Computed values

Q: What does r2SCAN+U+rVV10 give for RbVBr₅ (Imm2, No. 44)?
A: The electric field gradient (EFG) V_zz at rubidium nuclei is -4.40 ×10²¹ V/m², the asymmetry parameter η of the Rb EFG tensor is 0.03, the magnitude of e²qQ/h at the Rb site is 14.2 MHz, the Rb NQR frequency ν_NQR (highest line) is 7.10 MHz, the electric field gradient (EFG) V_zz at vanadium nuclei is 11.0 ×10²¹ V/m² and the asymmetry parameter η of the V EFG tensor is 0.27.

Task: estimate the r2SCAN result for Ba₂SrGe₆ (Immm, No. 71).
Answer: electric field gradient (EFG) V_zz at barium nuclei -6.33 ×10²¹ V/m², asymmetry parameter η of the Ba EFG tensor 0.32, magnitude of e²qQ/h at the Ba site 36.1 MHz, Ba NQR frequency ν_NQR (highest line) 18.4 MHz, electric field gradient (EFG) V_zz at strontium nuclei -0.89 ×10²¹ V/m² and asymmetry parameter η of the Sr EFG tensor 0.23

Task: estimate the r2SCAN result for CaMg₂Al (Cmcm, No. 63).
Answer: electric field gradient (EFG) V_zz at calcium nuclei 1.98 ×10²¹ V/m², asymmetry parameter η of the Ca EFG tensor 0.83, magnitude of e²qQ/h at the Ca site 1.95 MHz, Ca NQR frequency ν_NQR (highest line) 0.387 MHz, electric field gradient (EFG) V_zz at magnesium nuclei 0.42 ×10²¹ V/m² and asymmetry parameter η of the Mg EFG tensor 0.79

Task: estimate the r2SCAN result for LiCuCO3 (Ibca).
Answer: electric field gradient (EFG) V_zz at lithium nuclei 0.24 ×10²¹ V/m², asymmetry parameter η of the Li EFG tensor 0.39, magnitude of e²qQ/h at the Li site 0.232 MHz, Li NQR frequency ν_NQR (highest line) 0.119 MHz, electric field gradient (EFG) V_zz at copper nuclei -7.54 ×10²¹ V/m² and asymmetry parameter η of the Cu EFG tensor 0.05

Q: What does r2SCAN give for Ti₈Cu₃Ag (P4/mmm, No. 123)?
A: The electric field gradient (EFG) V_zz at silver nuclei is -4.84 ×10²¹ V/m² and the asymmetry parameter η of the Ag EFG tensor is 0.00.

Q: What does r2SCAN+rVV10 give for K₃GdAs₂S₈ (C2/c, No. 15)?
A: The electric field gradient (EFG) V_zz at gadolinium nuclei is -10.8 ×10²¹ V/m², the asymmetry parameter η of the Gd EFG tensor is 0.37, the magnitude of e²qQ/h at the Gd site is 331 MHz, the Gd NQR frequency ν_NQR (highest line) is 169 MHz, the electric field gradient (EFG) V_zz at arsenic nuclei is -4.09 ×10²¹ V/m² and the asymmetry parameter η of the As EFG tensor is 0.12.

Q: What does r2SCAN+rVV10 give for Bi2Sn2Te5 (P-3m1)?
A: The electric field gradient (EFG) V_zz at bismuth nuclei is 0.56 ×10²¹ V/m², the asymmetry parameter η of the Bi EFG tensor is 0.00, the magnitude of e²qQ/h at the Bi site is 5.73 MHz, the Bi NQR frequency ν_NQR (highest line) is 0.955 MHz, the electric field gradient (EFG) V_zz at tin nuclei is 0.32 ×10²¹ V/m² and the asymmetry parameter η of the Sn EFG tensor is 0.00.

Q: What does r2SCAN give for Y₄PdGa₃ (Pmm2, No. 25)?
A: The electric field gradient (EFG) V_zz at palladium nuclei is 9.87 ×10²¹ V/m², the asymmetry parameter η of the Pd EFG tensor is 0.17, the magnitude of e²qQ/h at the Pd site is 157 MHz and the Pd NQR frequency ν_NQR (highest line) is 46.9 MHz.

Task: estimate the r2SCAN result for Y₅As₄S (Immm, No. 71).
Answer: electric field gradient (EFG) V_zz at sulfur nuclei 0.84 ×10²¹ V/m², asymmetry parameter η of the S EFG tensor 0.19, magnitude of e²qQ/h at the S site 1.41 MHz and S NQR frequency ν_NQR (highest line) 0.708 MHz

Q: What does r2SCAN give for Ca₂Pt₄InGe₃ (P4̄m2, No. 115)?
A: The electric field gradient (EFG) V_zz at calcium nuclei is 1.14 ×10²¹ V/m², the asymmetry parameter η of the Ca EFG tensor is 0.36, the magnitude of e²qQ/h at the Ca site is 1.12 MHz, the Ca NQR frequency ν_NQR (highest line) is 0.237 MHz, the electric field gradient (EFG) V_zz at indium nuclei is -8.22 ×10²¹ V/m² and the asymmetry parameter η of the In EFG tensor is 0.00.

Task: estimate the r2SCAN+U result for BaLa₂Mn₃O₉ (P3̄c1, No. 165).
Answer: electric field gradient (EFG) V_zz at barium nuclei 7.70 ×10²¹ V/m², asymmetry parameter η of the Ba EFG tensor 0.00, magnitude of e²qQ/h at the Ba site 44.0 MHz, Ba NQR frequency ν_NQR (highest line) 22.0 MHz, electric field gradient (EFG) V_zz at lanthanum nuclei 1.01 ×10²¹ V/m² and asymmetry parameter η of the La EFG tensor 0.00

Q: What does r2SCAN+U give for BaMo₂O₃(PO₄)(P₂O₇) (Cc, No. 9)?
A: The electric field gradient (EFG) V_zz at barium nuclei is -8.19 ×10²¹ V/m², the asymmetry parameter η of the Ba EFG tensor is 0.41, the magnitude of e²qQ/h at the Ba site is 46.8 MHz and the Ba NQR frequency ν_NQR (highest line) is 24.0 MHz.